Calculated properties

## pristine (100) surface of TiN, MoO2Cl2 adsorbed on a full inhibitor layer of 1-hexyne (bound by BuCCH → C6H9* + ½ H2; 5.6 per nm²), less one molecule per cell,, 1.78 nm² cell
r2SCAN+rVV10 results
remark: it binds more strongly between the inhibitors
shortest Mo–H distance between the molecule and an inhibitor (Mo in the molecule, H in the inhibitor): 3.18 angstrom
z(Mo, precursor) − z(top heavy atom, undisturbed layer): 0.6 angstrom
net molecular charge in the adsorbed state (Bader partitioning): -0.31 e

## amorphous InGaZnO4 of low density (5.53 g/cm³), In atom (neighbours O at 2.06, 2.07, 2.07 and 2.08 Å; nearest metal In at 3.26 Å; 2.54 Å from the defect) at an O vacancy (charge +1; the missing O was bonded to 4 In; nearest metals In at 2.2 Å, In at 2.3 Å, In at 2.5 Å, In at 2.5 Å and Ga at 3.5 Å)
LAK on r2SCAN geometries results
remark: not checked against measurements; a learned potential made the glass; the isotropic part lacks core polarization; this form is never the stable one in HSE06
isotropic hyperfine interaction with the indium-115 nucleus: 44.7 MHz
¹¹⁵In hyperfine interaction along the principal axis of weakest coupling: 43.2 MHz
principal value of A(¹¹⁵In) with the second-largest magnitude: 44.6 MHz
¹¹⁵In HFCC (largest-magnitude principal component): 46.3 MHz

## alpha-Al2O3 in R-3c, Cl on O's site, charge +1, atom: Al with 5 O at 1.77 to 2.05 Å and 1 Cl at 2.26 Å, 2.3 Å from the defect
PBEsol ΔSCF on r2SCAN geometries results
remark: such values missed their lab check, which had only other elements
ΔBE(Al 2p) vs. defect-free bulk: 0.63 eV

## wet-etch step in which aqueous HF2⁻ breaks the Sc-O bond of the Sc2O3 cluster model Sc(OH)2(H2O)-OSc(OH)2(H2O), 3 further explicit waters, etchant at 1 mol/L, a path on which the metal first binds the new group
LC-ωPBE-D3(BJ)/SMD//B3LYP-D4 results
remark: this method missed its lab check; includes the metal's uptake of water; the metal may hold too few waters; forms with a further bridge, which can be much lower, were left out
complexation free energy at 25 °C (reactant complex minus separated reactants): -44.6 kJ/mol
Gibbs free energy of the first transition state (Sc-F bond formation) relative to the separated reactants at 25 °C: -12.1 kJ/mol
relative Gibbs energy of intermediate 1 (bond intact, new group other than H2O on the metal center, 25 °C, separated reactants = 0): -97.4 kJ/mol
Gibbs energy at 25 °C of the second transition state, where the scandium–fluorine bond forms, referenced to infinitely separated reactants: -62.0 kJ/mol
ΔG of the second intermediate vs. separated reactants (bond intact, new ligand other than H2O on the metal, 25 °C): -123.8 kJ/mol
ΔG(TS3, 2 H transfers) vs. separated reactants at 25 °C: -87.5 kJ/mol

## the gas-phase reaction Mo(CO)5 + SiF(OH)(OSiH3)2 → MoH(OSiF(OSiH3)2)(CO)5, second reactant: a molecular model of a silanol beside a fluoride; surface modeled: silica
ωB97X-D3(BJ) results
remark: the product's new H bridges the metal and a ligand's carbon
reaction entropy ΔSr (298 K, 1 bar): -189.1 J/(mol K)
ΣZPE(products) − ΣZPE(reactants): -3.0 kJ/mol

## HfO2 in the polar orthorhombic Pca2_1 phase, (101) film at +1% biaxial strain, uniform polarization reversal through the tetragonal structure
r2SCAN+rVV10 results
mean displacement of the anion sublattice relative to the cation sublattice: 0.556 angstrom
Z* of an anion averaged over its travel: -1.94 e

## amorphous Ga2O3 (a-Ga2O3), O atom (bonded to 3 Ga; 3.63 Å from the defect) at an O vacancy holding two H (charge +2; as one H on metal and a hydroxyl; the missing O was bonded to 4 Ga; nearest metals Ga at 1.8 Å, Ga at 2.1 Å, Ga at 2.2 Å, Ga at 2.4 Å and Ga at 3.3 Å)
HSE06 on r2SCAN geometries results
remark: such values missed their lab check; a learned potential made the glass
¹⁷O quadrupolar coupling constant C_Q: 5.53 MHz

## missing oxygen atom in amorphous In-Zn oxide with an In-to-Zn atomic ratio of 1:2, 156-atom sample no. 7, Fermi level at the conduction band minimum, against ½O2
HSE06 hybrid DFT results
remark: a learned potential made the glass; not checked against measurements; the highest saddle's energy is only estimated
sum of the lowest formation energy and the long-range migration barrier, charge +2: 2.60 eV

## β-Si3N4(0001) with 6.0 NH2 and 6.0 NH per nm², N atom (in C7H13N2Zr; bonded to 2 C and Zr; accepting an H bond from N) of the adsorbed product of the step N-Zr(C5H5)(NMe2)2* + NH3 → N-Zr(C5H5)(NH2)(NMe2)* + HNMe2 (earlier: ZrCp(NMe2)3 binds at N-H and loses NMe2 as HNMe2), coverage 0.67 per nm²
r2SCAN+rVV10 results
remark: the product may have lower forms
N-C bond distance: 1.45 angstrom
N-Zr bond distance: 2.09 angstrom
hydrogen-bond distance to the H of the donor N–H group: 2.22 angstrom
vertical distance above the highest heavy atom of the adsorbate-free surface: 2.6 angstrom

## gaseous SiH(NCO)⁺, doublet, cation of: hydrido(isocyanato)silicon
ωB97X-D3(BJ) results
d(Si–H): 1.497 angstrom
d(Si–N): 1.624 angstrom
H–Si–N angle: 114 °

## reaction Ru(EtCp)* + O* → Ru* + cyclo[C(CH2CH3)(O)CHCHCHCH]* on Ru(0001)
harmonic transition-state theory on optB88-vdW//rev-vdW-DF2 results
remark: the same calculation in rev-vdW-DF2 missed its lab check on barriers; only an estimate, as no saddle converged
log10 of the forward rate constant in s⁻¹ at 200 °C, per site at unit coverages: -12.0
log10 of the forward rate constant in s⁻¹ at 300 °C, per site at unit coverages: -7.8
log10 of the forward rate constant in s⁻¹ at 400 °C, per site at unit coverages: -4.9
log10 of the backward rate constant in site⁻¹ s⁻¹ at 300 °C and unit coverages: 7.2

## the C11b MoSi2(110) / 2.8 Cl atoms per nm² / C11b MoSi2(110) junction, listed from the bottom up, close-packed rows parallel
r2SCAN + Landauer transport results
remark: this method missed its lab check on sharp joins of pure metals; an idealized interface; sensitive to the cell, as the crystal has few channels
ASR (area-specific resistance): 9.46 fΩ m²
average electron reflection coefficient: 51.7 %
Landauer conductance per unit area: 0.05461 ×10¹⁵ S/m²

## zinc-blende GeSi in #216, Au atom occupying a Ge lattice site (Au_{Ge})
DD-RSH-CAM results
nearest-neighbour distance dNN of Au (neighbour: Si), charge +1: 2.38 angstrom
displacement of Au from the lattice site in charge state +1: 0.16 angstrom
nearest-neighbour distance dNN of Au (neighbour: Si), charge 0: 2.37 angstrom
displacement of Au from the lattice site in charge state 0: 0.14 angstrom
nearest-neighbour distance dNN of Au (neighbour: Si), charge -1: 2.36 angstrom
displacement of Au from the lattice site in charge state -1: 0.09 angstrom

## gaseous Ru(C6H6)⁻, anion of: (benzene)ruthenium
ωB97M-V//ωB97X-D3(BJ) results
spin multiplicity of the ground state: 4

## the reaction SiCH3* + H* → CH4* + Si* on Co(0001)
optB88-vdW//rev-vdW-DF2 results
remark: the same calculation in rev-vdW-DF2 missed its lab check
Ea relative to separately adsorbed reactants: 2.22 eV

## amorphous In-Ga oxide (In:Ga = 3:1), O atom (neighbours Ga at 1.88 Å (which has 4 O), In at 2.06 Å (6 O), In at 2.10 Å (5 O)), defect-free, quenched sample 4, 1 eV broadening, energy scale calibrated to ZnO's measured peak
r2SCAN with half a core hole results
remark: such values missed their lab check; a learned potential made the glass
E_onset (O K-edge, σ = 0.25 Mb): 531.91 eV
O K-edge XAS centroid (528–548 eV): 538.76 eV
O K-edge XAS peak position (1st of 3 peaks): 534.1 eV
O K-edge absorption peak energy (2nd of 3 peaks): 537.1 eV
O K-edge XANES peak position (peak 3 of 3): 544.7 eV

## gaseous PHBr2, name: dibromophosphine
B2GP-PLYP-D3(BJ)//ωB97X-D3(BJ) results
remark: not checked against measurements
IE_ad: 9.29 eV
vertical EA: 0.07 eV
adiabatic electron affinity: 1.63 eV
E(neutral) − E(anion) at the anion's equilibrium geometry: 3.69 eV

## substitutional N at the O site in a-InGaZnO with In:Ga:Zn = 4:1:1, at an O site originally bonded to Ga at 2.07 Å, In at 2.18 Å, In at 2.19 Å, In at 2.20 Å
HISS results
remark: a learned potential made the glass; not checked against measurements, and a related check on crystals missed; a single hole may be bound too weakly; one site in one model
charge-state transition level (0/+) under the CBM: 0.95 eV
charge-state transition level (-/0) under the CBM: 0.61 eV
charge-state transition level (0/+) referenced to the VBM: 2.14 eV
charge-state transition level (-/0) referenced to the VBM: 2.48 eV

## C2H5 adlayer on the Mo(110) surface, 1.12 nm² cell
rev-vdW-DF2 results
work function Φ at 3.6 nm⁻²: 3.19 eV
average Bader charge per adsorbate at a coverage of 3.6 nm⁻²: -0.55 e
work function Φ at 4.5 nm⁻²: 3.10 eV
average Bader charge per adsorbate at a coverage of 4.5 nm⁻²: -0.55 e
work function Φ at 5.3 nm⁻²: 3.13 eV
average Bader charge per adsorbate at a coverage of 5.3 nm⁻²: -0.54 e

## In-Ga-Zn oxide (amorphous, 3:1:2 metal atomic ratio), In atom (neighbours O at 2.11, 2.13, 2.27, 2.30 and 2.34 Å; H at 1.85 Å; nearest metal Zn at 3.05 Å; 1.85 Å from the defect) at an O vacancy holding one H (charge -1; as H on metal; the missing O was bonded to 4 In; nearest metals In at 1.9 Å, In at 2.0 Å, In at 2.3 Å, In at 2.3 Å and Ga at 3.5 Å)
HSE06 on r2SCAN geometries results
remark: such values missed their lab check, which had only other elements; a learned potential made the glass; metals trap two of the electrons, and in HSE06 such forms are almost never as stable as charge +1
C_Q(¹¹⁵In): 272 MHz
quadrupolar asymmetry parameter ηQ: 0.66

## short-circuited ZrB2(0001)/Hf0.5Zr0.5O2(001)/ZrB2(0001) capacitor with a polar Pca2_1 film and Zr-terminated electrodes, 8 cation planes thick, ordered alloy, AlB2-type ZrB2 strained to fit the film, abrupt single-domain model, polarization counted from cubic fluorite
PBEsol with a finer k-mesh on r2SCAN+rVV10 geometries results
remark: the same calculation in HSE06 missed its lab check; the film became distorted at an interface
electron Schottky barrier height with polarization pointing away from the interface: 0.75 eV
Φn (P pointing toward the interface): 0.42 eV
hole barrier height for polarization directed away from the interface: 3.27 eV
p-type Schottky barrier with polarisation pointing towards the interface: 3.60 eV

## In-Ga-Zn oxide (amorphous, 5:1:3 metal atomic ratio), In atom (bonded to 5 O; to 6 O without the defect; 2.47 Å from the defect) at an O vacancy (charge +2; the missing O was bonded to 3 In and 1 Zn; nearest metals Zn at 2.1 Å, In at 2.5 Å, In at 2.8 Å, In at 2.9 Å and Zn at 3.2 Å)
LAK on r2SCAN geometries results
remark: such values missed their lab check, which had only other elements; a learned potential made the glass; includes a lasting rearrangement of the glass
C_Q(¹¹⁵In): 211 MHz

## clean (010)-oriented NiSi surface (Pnma convention, b shorter than a and c), C atom (in C2H5; bonded to 3 H and C) of reacted ZnEt2 (split into C2H5Zn (on Ni and Si) and C2H5 (on Si)), coverage 0.44 per nm²
r2SCAN on r2SCAN+rVV10 geometries results
remark: the thin slab distorts; the surface is metastable, as it has a lower form; other products may be lower
Bader effective charge of carbon in the ground state: -0.04 e
Bader atomic charge q(C) in the core-hole final state, hole charge counted: -1.10 e
change in adsorbate Bader electron population from the ground state to the core-hole state (overestimates electron transfer): 0.34

## Bi:ZrO2 in the antipolar Pbca phase, 6.25 cation% Bi, with compensating V_O on 1.56% of O sites, stress-free, one quasi-random Zr30Bi2O63 cell
DFT (PBEsol) results
remark: not checked against measurements
minimum pseudocubic lattice parameter: 5.037 angstrom
pseudocubic lattice parameter bpc, with apc ≤ bpc ≤ cpc: 5.107 angstrom
longest cell edge in the pseudocubic setting: 5.275 angstrom

## monoclinic ZrO2 in #14, La atom occupying a Zr lattice site (La_{Zr}), charge +2, spin 3/2, about C1 symmetry, nucleus: O with 1 O at 2.10 Å and 4 Zr at 2.22 to 2.45 Å, 7.07 Å from the atom with the most spin
HSE06 hybrid DFT results
remark: a lower, rearranged state exists
¹⁷O principal hyperfine coupling constant (smallest in magnitude): 0.22 MHz
¹⁷O HFC principal value Aii (second largest in magnitude): 0.50 MHz
largest-magnitude principal value of the ¹⁷O hyperfine tensor: -73.5 MHz
core-polarisation term of the isotropic ¹⁷O HFCC: 21.2 MHz

## In-Ga-Zn oxide (amorphous, 1:2:1 metal atomic ratio), O atom (bonded to 1 In, 1 Ga and 1 Zn; 3.61 Å from the defect) at an O vacancy holding two H (charge 0; as two H on metals; the missing O was bonded to 3 In; nearest metals In at 2.1 Å, In at 2.1 Å, In at 2.1 Å, Ga at 3.2 Å and Zn at 3.7 Å)
r2SCAN meta-GGA results
remark: such values missed their lab check; a learned potential made the glass; the sign means little, as η is near 1
¹⁷O quadrupolar coupling constant C_Q: 4.07 MHz
quadrupolar asymmetry parameter ηQ: 0.93

## thermal ALD of Ir on Ir(211) using CpIr(1,3-butadiene) and HCOOH, doses: 10 Pa for 2 s then 100 Pa for 10 s, with 5 s purges
a mean-field microkinetic model on rev-vdW-DF2 (worse than guessing on published processes) results
remark: this model missed its lab check; every site acts as a step edge in the model; the precursor already loosens a ligand as it lands; the model has no sink for the precursor's carbon, so any that stays limits growth; no growth of Ir, with solid C favoured; that may be false, as this functional puts deposition too far uphill; a gap in growth may be false, as a full layer can jam in the model
net areal density of Ir atoms added per cycle at 200 °C: 0.00 atoms/nm²
net areal density of Ir atoms added per cycle at 300 °C: 0.00 atoms/nm²

## gas-phase reaction Ag(acac) → Ag + acac, acac: acetylacetonato
r2SCAN-D4//PBE0-D3(BJ) results
remark: not checked against measurements
BDE at 298 K: 228.4 kJ/mol

## In-Ga-Zn oxide (amorphous, 2:1:1 metal atomic ratio), Zn atom (bonded to 4 O; 3.84 Å from the defect) at an O vacancy (charge 0; the missing O was bonded to 2 In and 2 Zn; nearest metals In at 1.3 Å, In at 1.8 Å, Zn at 2.3 Å, Zn at 2.7 Å and Ga at 3.5 Å)
r2SCAN meta-GGA results
remark: not checked against measurements; a learned potential made the glass; includes a lasting rearrangement of the glass; with the core hole its sign may differ
Zn 1s binding energy shift without final-state effects, relative to the Zn average in the defect-free film: 0.16 eV
initial-state Zn 1s core-level shift (CLS) from the same atom's binding energy in the pristine structure: 0.15 eV

## reaction AlH2(Cp)* → AlH2* + (Cp)* on Al/Ir-terminated IrAl(110)
r2SCAN+rVV10//rev-vdW-DF2 results
remark: this method puts whole depositions too far uphill; a bond is so stretched that an adsorbate may be little more than its pieces
energy of reaction with all species adsorbed separately: 0.38 eV

## lone rhodium adatom at an A step on Rh(111) whose edge has tin in every second site
transition-state theory on r2SCAN+rVV10 with PBEsol's prefactor results
remark: this method missed its lab check on barriers; the slab's magnetism may be an artefact; the added element's arrangement is assumed; the prefactor is assumed, and may be tenfold off; only a scale, as the barrier is under 3 kT
rate constant k(400 °C) per path for descent of the step by the exchange mechanism: 1.7e+11 s⁻¹

## gas-phase reaction SnH3(OEt) → SnH2(OEt) + H
ωB97M-V//PBE0-D3(BJ) results
BDE at 298 K: 309.0 kJ/mol
Gibbs free energy of reaction at 298 K and 1 bar: 273 kJ/mol
Gibbs free energy of reaction at 500 K and 1 bar: 248 kJ/mol
Gibbs free energy of reaction at 700 K and 1 bar: 222 kJ/mol